Q: What does r2SCAN meta-GGA give for CaGe2 in P-3m1?
A: The density is 4.46 g/cm³, the energy above competing phases is 26 meV/atom, the cohesive energy is 3.82 eV/atom and the states at Fermi level is 0.11 per eV per atom.

Q: What does r2SCAN meta-GGA give for Mn2C (manganese carbide) in Pnnm?
A: The density is 6.39 g/cm³, the energy above competing phases is -14 meV/atom, the cohesive energy is 4.77 eV/atom and the states at Fermi level is 0.45 per eV per atom.

Q: What does r2SCAN+U give for Ni3O4 (nickel oxide) in Cmmm?
A: The density is 5.75 g/cm³ and the energy above competing phases is 10 meV/atom.

Task: estimate the r2SCAN+rVV10 result for InAsSe3 in R3m.
Answer: density 5.85 g/cm³, energy above competing phases 27 meV/atom and cohesive energy 3.14 eV/atom